Computed values

The reaction Ba* + 2 F* + 2 CH3OH(g) → Ba vacancy + Ba(OCH3)2(g) + 2 HF(g) at a top Ba atom (originally bonded to 7 F) on BaF2(111) (1.48 nm² cell) was studied in rev-vdW-DF2//r2SCAN+rVV10 (remark: r2SCAN+rVV10 missed its lab check on which materials etch), where its overall reaction energy per atom removed equals 6.96 eV.

Within HSE06 ΔSCF on r2SCAN+rVV10 geometries, a Cl atom (bonded to Zr of the surface; one of 2 alike) of reacted PCl3 (split into ClP (on O) and 2 × Cl (on Zr)) on OH-terminated m-ZrO2(-111) (4.5 bridging OH nm⁻²) (coverage 0.75 per nm²) (remark: its lab check passed, but had no case like this; other products may be lower) is found to have a Cl 2p3/2 binding energy (referenced to the vacuum level of the adsorbate-free surface, calibrated to one measured line) of 202.09 eV.

Within harmonic transition-state theory on r2SCAN+rVV10//rev-vdW-DF2, the reaction Cu(Cp)* + H* → Cu* + CpH* on Al/Cu-terminated η2-CuAl(001) (axes b < c < a) (remark: the same calculation in rev-vdW-DF2 missed its lab check on barriers; the saddle is only one stage's, and another may be higher; DFT didn't follow the whole path) is found to have a common logarithm of the rate constant of the forward reaction in s⁻¹ per site, at 200 °C and unit coverages of -2.7, a common logarithm of the rate constant of the forward reaction in s⁻¹ per site, at 300 °C and unit coverages of -0.3, a common logarithm of the rate constant of the forward reaction in s⁻¹ per site, at 400 °C and unit coverages of 1.3 and a base-10 logarithm of the per-site reverse rate constant in s⁻¹ at 300 °C and unit coverages of 4.0.

Within G0W0@ωB97X-D3(BJ)//ωB97X-D3(BJ), gaseous SiCl2Br2 (name: dibromodichlorosilane) is found to have an ionization energy of occupied level 1, counted from the highest, degenerate levels grouped of 11.2 eV, an ionization energy of occupied level 2, counted from the highest, degenerate levels grouped of 11.5 eV, an ionization energy of occupied level 3, counted from the highest, degenerate levels grouped of 12.0 eV, an ionization energy of occupied level 4, counted from the highest, degenerate levels grouped of 12.4 eV, an ionization energy of occupied level 5, counted from the highest, degenerate levels grouped of 13.0 eV and an ionization energy of occupied level 6, counted from the highest, degenerate levels grouped of 14.6 eV.

Within rev-vdW-DF2//r2SCAN+rVV10, the reaction HI(g) → I(surface) + 1/2 H2(g) on initially clean Si(100)-p(2×2) with buckled dimers after adsorption of 3.4 I atoms per nm² (1.18 nm² cell) (remark: r2SCAN+rVV10 missed its lab check on metals) is found to have a mean ΔE_rxn from zero up to this coverage of -1.86 eV.

H-doped anatase TiO2 (I41/amd) with 1.56% of the O sites substituted (9.1×10²⁰ cm⁻³) (periodic array of neutral dopants, at the undoped r2SCAN lattice, no spin-orbit coupling) was studied in LAK on r2SCAN geometries (remark: the same calculation in HSE06 missed its lab check), where its cc component of the optical mass tensor for undoped host bands rigidly filled to the same electron density equals 6.08 m_e and its optical effective mass perpendicular to the c axis (undoped host, rigid bands, same electron concentration) equals 0.635 m_e.

Within r2SCAN+rVV10, RuO4 on the Ge(100)-(2×1):H surface, one H on every dimer atom (coverage 0.78 per nm², intact) (remark: the gap nearly closes, so it's sensitive to the cell and method; at best metastable, as a reacted form is lower in r2SCAN+rVV10) is found to have a surface distortion energy of 0.05 eV, an energy cost of distorting the adsorbate from its free geometry to its adsorbed geometry of 0.04 eV, an adsorbate-slab interaction energy, excluding deformation energies of -0.68 eV, a nonlocal correlation contribution to the adsorption energy (dispersion) of -0.35 eV, a zero-point energy change upon adsorption (ΔZPE) of 0.00 eV and a top harmonic vibrational wavenumber of the adsorbate of 954 cm⁻¹.

An Y-on-Zr substitution adjacent to an Y-on-Hf substitution in HfZrO4 (hafnium zirconium oxide) [Pc] (polar orthorhombic phase, Hf and Zr in alternate (001) planes, charge -1, spin 1/2, about C1 symmetry, nucleus: Hf with 7 O at 2.05 to 2.21 Å, 2.16 Å from the atom with the most spin) was studied in r2SCAN on HSE06 geometries (remark: this charge is never the stable one), where its integrated spin magnetization in the atom's Voronoi volume equals -0.015 electrons.

Within PBEsol, Al-site Mn at the coincidence interface of RhAl(110) on O-terminated α-quartz SiO2(0001) (one solute atom per 1.25 nm², matched at 10:6 surface cells, rotated by 0°, SiO2 strained by 0.9% and -1.1%) (remark: the same calculation in r2SCAN missed its lab check; an idealized interface, with no sites tried inside the SiO2; the partner has distorted; the conductor would break within itself first; the fracture surfaces are metastable; the bare oxygen-rich face may have a lower form) is found to have a Δ(2γ_int) per solute atom in the Rice-Wang model, solute on the RhAl fracture surface (negative = embrittling) of -0.65 eV.

Within r2SCAN+rVV10 with HSE06 band edges, a Co interstitial defect in monoclinic As2Te3 (remark: a lower state may be missing; spin-orbit coupling matters here, and is left out; less sure for a partly filled d or f shell; this method missed its lab check) is found to have an E(−1/0) - E_VBM of 0.60 eV and an E_CBM - E(−1/0) of 0.16 eV.

polar orthorhombic (Pca21) HfO2 with Sc on 6.25% of the cation sites and compensating vacancies on 1.56% of the O sites ((111) film at -1% biaxial strain, one quasi-random Hf30Sc2O63 cell, uniform polarization reversal through the tetragonal structure) was studied in r2SCAN (remark: the same calculation in r2SCAN+rVV10 missed its lab check; real films switch at far lower fields), where its intrinsic switching field from the maximum slope of the energy path, forward equals 15.8 MV/cm and its intrinsic coercive field from the maximum slope of the switching path, backward equals 13.5 MV/cm.

Within HSE06, Ca on Ga's site next to Sc on Ga's site in wurtzite GaN [P63mc] (charge +1, spin 1, about Cs symmetry, nucleus: Sc with 4 N at 2.02 to 2.08 Å, part of the defect, 4.84 Å from the atom with the most spin) is found to have an integrated spin magnetization in the atom's Voronoi volume of 0.000 electrons.

Within r2SCAN + T-matrix and Boltzmann transport, a Fe interstitial defect in baddeleyite-type HfO2 (charge +2, 2 unpaired electrons, no free-carrier scattering, 1e20 defects/cm³) (remark: this method missed its lab check on dopants that give free carriers; the defect's scattering is probably a little low; leaves out scattering by the defect's spin or reorientation; the host's anharmonic force constants fit less well than usual) is found to have an average defect scattering rate of 1.5 THz phonons from the force-constant difference alone of 3.7 ns⁻¹, an average defect scattering rate of 2 THz phonons from the force-constant difference alone of 9.4 ns⁻¹, an average defect scattering rate of 3 THz phonons from the force-constant difference alone of 42 ns⁻¹, an average defect scattering rate of 4 THz phonons from the force-constant difference alone of 71 ns⁻¹, an average defect scattering rate of 6 THz phonons from the force-constant difference alone of 110 ns⁻¹ and an average defect scattering rate of 8 THz phonons from the force-constant difference alone of 96 ns⁻¹.

A B-on-Si substitution adjacent to a B-on-C substitution in β-SiC (3C polytype, charge -1, spin 1/2, about C3v symmetry, nucleus: C with 1 B at 1.70 Å and 3 Si at 1.89 to 1.90 Å, 2.93 Å from the atom with the most spin, mean of 3 alike) was studied in DD-PBE0 on HSE06 geometries, where its ¹³C Fermi contact term a equals 12.2 MHz, its ¹³C anisotropic hyperfine parameter b (A∥ = a + 2b) equals 4.86 MHz and its integrated spin magnetization in the atom's Voronoi volume equals 0.045 electrons.

Pca2₁ HfO2 with Sr on 6.25% and Nb on 12.5% of the cation sites (stress-free, one quasi-random Hf26Nb4Sr2O64 cell, lowest unconstrained path found for polarization reversal in 32 formula units) was studied in r2SCAN (remark: not checked against measurements), where its energy barrier to polarisation reversal, ΔE_b equals 26.2 meV per formula unit.

the product adduct in the gas-phase ligand-exchange reaction of In(CH3)3 with BBr3 to give In(CH3)2Br and BBr2CH3 (singlet) was studied in ωB97X-D3(BJ), where its ΔS(298 K, 1 bar) relative to separated reactants equals -187.0 J/(mol K), its additional inter-reactant In–Br bond distance equals 2.69 Å, its Mayer bond order of the additional In–Br bond between the two reactants equals 0.45, its additional inter-reactant H–B bond distance equals 2.24 Å, its Mayer bond order of the additional H–B bond between the two reactants equals 0.12 and its net Hirshfeld charge on the first reactant moiety equals 0.17 e.

An O atom (bonded to 1 In and 3 Zn; 3.01 Å from the defect) at interstitial H (charge +1; as a hydroxyl; nearest metals Zn at 2.2 Å, Zn at 2.4 Å, Zn at 2.6 Å, Zn at 2.7 Å and In at 2.8 Å) in amorphous In-Zn mixed oxide with a molar In-to-Zn ratio of 1:5 was studied in LAK on r2SCAN geometries (remark: such values missed their lab check; a learned potential made the glass), where its ¹⁷O quadrupole coupling C_Q (eQV_zz/h) equals -1.45 MHz.

The ligand transfer F* + AlH(CH3)2 → H* + AlF(CH3)2, which hands H to a top Ga atom (originally bonded to 3 F and 2 O) on surface-fluorinated β-Ga2O3(010), 11.6 F nm⁻² (1.37 nm² cell) was studied in r2SCAN+rVV10 (remark: this method missed its lab check on barriers; a lower path may exist; a more strongly bound state lies off this path; the surface is metastable, as it has a lower form), where its overall activation energy with desorption included, taken as the largest climb from any state to a later one equals 1.80 eV.

Within r2SCAN+rVV10, rocksalt-structured ZnO with 16.7% of its cation sites taken by Na and 16.7% by Ga (stress-free, one quasi-random Zn32Na8Ga8O48 cell) is found to have a cell volume per cation of 19.51 Å^3.

HCHO* → CH2* + O* on Rh(111) already carrying 6.0 × 10¹⁴ Cl adatoms/cm² (1.01 nm² cell) was studied in r2SCAN+rVV10//rev-vdW-DF2 (remark: not checked against measurements; the slab's lower magnetic state isn't used), where its reaction energy with each species adsorbed separately equals 0.11 eV.

Within PBEsol, the Σ13 (320)[001] symmetric tilt grain boundary in fcc Cu (pulled along its normal at 0 K with the lateral lattice held, 50-site bicrystal 3.6 Å across at its narrowest with boundaries 13 Å apart, 450 eV cutoff, strain counted from the clean bicrystal's length, tension positive) is found to have a stress along the loading direction at 0% strain of -1.0 GPa, a stress along the loading direction at 3% strain of 4.8 GPa, a stress along the loading direction at 6% strain of 9.5 GPa, a stress along the loading direction at 9% strain of 13.2 GPa, a stress along the loading direction at 12% strain of 16.2 GPa and a stress along the loading direction at 15% strain of 18.5 GPa.

Within r2SCAN+rVV10, anatase TiO2 with 4 Sb for Ti and 1 Ti vacancy in 12 formula units (lowest arrangement found, stress-free, space group P1, the ideal anatase cell's axes a ≤ b) (remark: this method missed its lab check) is found to have a soft-mode frequency along the a axis of 276 cm⁻¹, a soft-mode frequency (E ∥ b) of 293 cm⁻¹, a soft phonon frequency for polarization along c of 443 cm⁻¹, an a-axis soft-mode contribution normalized to the a-axis ionic dielectric constant of 0.18, a relative weight of the soft mode in the phonon part of the permittivity (E ∥ b) of 0.21 and a c-axis soft-mode contribution normalized to the c-axis ionic dielectric constant of 0.17.

a free-standing (111) film of 6 cation layers cut from monoclinic (P21/c) ZrO2 (bare, doped with 1 La for Zr and 1 interstitial H per 49 Å² cell, dopants in the second cation layer) was studied in r2SCAN+rVV10 (remark: this method missed its lab check), where its E_seg vs. slab center (negative favors segregation) equals -0.789 eV per La.

Within r2SCAN molecular dynamics, the recoil ejection of WO from the surface of pristine W(110) after an uptake of 3.5 O atoms nm⁻² (kick along the outward normal to the group WO as a whole with ligands that it shared with its neighbours, which has 10 W-W and 2 O-W bonds to the surface and whose W lies 1.15 Å below the highest atom, 0.85 nm² cell at 0 K, one trajectory after a recoil of 11.77 eV, the departing fragment being the kicked atoms with any ligands that hung on them, less any that have broken away) is found to have a sum of the atomic-sphere magnetic moments of the departing fragment at 16.03 fs of 0.00 μB, a sum of the atomic-sphere magnetic moments of the departing fragment at 33.18 fs of 0.00 μB, a sum of the atomic-sphere magnetic moments of the departing fragment at 54.18 fs of 2.08 μB, a sum of the atomic-sphere magnetic moments of the departing fragment at 78.18 fs of 3.40 μB, a sum of the atomic-sphere magnetic moments of the departing fragment at 105.16 fs of 3.34 μB and a sum of the atomic-sphere magnetic moments of the departing fragment at 141.16 fs of 3.82 μB.

Within PBEsol, ZrAl3 [I4/mmm] (D023 structure, in shear on (010) along [100], other stresses relaxed) is found to have a true shear stress τ at γ = 1.4% of 1.52 GPa, a true shear stress τ at γ = 3.5% of 3.77 GPa, a true shear stress τ at γ = 7% of 7.35 GPa, a true shear stress τ at γ = 10.5% of 10.5 GPa, a true shear stress τ at γ = 14% of 13.1 GPa and a true shear stress τ at γ = 17.5% of 15.1 GPa.

An O atom (neighbours Ga at 1.81 Å (which has 4 O), Zn at 2.05 Å (5 O), In at 2.38 Å (6 O)) in amorphous In-Ga-Zn oxide (In:Ga:Zn = 3:2:1) (defect-free, quenched sample 2, 1 eV broadening, energy scale calibrated to ZnO's measured peak) was studied in r2SCAN with a full core hole (remark: not checked against measurements; a learned potential made the glass), where its O K-edge XAS peak cross-section (1st of 2 peaks) equals 1.12 Mb and its oxygen K-edge photoabsorption cross section at peak 2 of 2 equals 0.42 Mb.

Within HSE06 on r2SCAN geometries, an O atom (bonded to 1 Ga and 3 Zn at 1.85 to 2.33 Å) in amorphous Ga-Zn mixed oxide with a molar Ga-to-Zn ratio of 1:5 (defect-free, quenched sample 7) (remark: such values missed their lab check; a learned potential made the glass) is found to have a ¹⁷O quadrupole coupling C_Q (eQV_zz/h) of -3.58 MHz.

Within PBE0-D3(BJ)//ωB97X-D3(BJ), gaseous SbCl2(OiPr) (name: dichloro(isopropoxo)antimony) (remark: not checked against measurements; the ion is at best metastable) is found to have an ionization energy (adiabatic) of 9.35 eV.

a single Ti adatom on bare C54-TiSi2(001) was studied in r2SCAN+rVV10 (remark: this method missed its lab check on metal adatoms; the adatom is metastable, as it's lower once it enters or rearranges the surface; the thin slab distorts; the surface is metastable, as it has a lower form), where its atomic adsorption energy with respect to the isolated atom (negative means binding) equals -4.468 eV.

La on Zr's site next to a vacancy of O in ZrSiO4 [I41/amd] (charge 0, spin 1/2, about Cs symmetry, nucleus: Zr with 8 O at 2.10 to 2.28 Å, 3.64 Å from the atom with the most spin) was studied in HSE06 (remark: this charge is never the stable one; the isotropic part lacks core polarization), where its ⁹¹Zr anisotropic hyperfine coupling constant b (A∥ = a + 2b) equals -2.33 MHz.

Within r2SCAN+rVV10, the reaction Mg(C5H5)2(g) + NH2* → NH(MgC5H5)* + C5H6(g) (exchange with a surface group; the two bonds swap partners) at a surface Ga atom on otherwise H-terminated In0.25Ga0.75N(0001) (H on three top atoms in four, a neighbouring Ga bears H, 1.11 nm² cell) (remark: not checked against measurements; a barrierless path may exist; a higher saddle may lie on the way; one random arrangement of the alloy; the saddle covers only a later part of the step; the saddle covers only part of the step) is found to have a reverse barrier height with respect to an intermediate of 1.13 eV.

The reaction Si-O-H* + SiMe3(NMe2) → Si-O-SiMe3* + HNMe2 (next cycle's ligand exchange; following O-H* + SiCl4 → O-SiCl3* + HCl and then O-SiCl3* + H2O → O-SiCl2(OH)* + HCl and then O-SiCl2(OH)* + H2O → O-SiCl(OH)2* + HCl and then O-SiCl(OH)2* + H2O → O-Si(OH)3* + HCl; the grafted Si is bonded to one O of the surface) on α-cristobalite SiO2(101) at a hydroxyl coverage of 4.9 nm⁻² (one OH per silanol Si) (1.63 nm² cell) was studied in r2SCAN+rVV10, where its TS bond length of the new H-N bond equals 1.04 Å, its TS bond length of the new Si-O bond equals 2.28 Å, its TS bond length of the scissile O-H bond equals 1.70 Å and its TS bond length of the scissile Si-N bond equals 1.91 Å.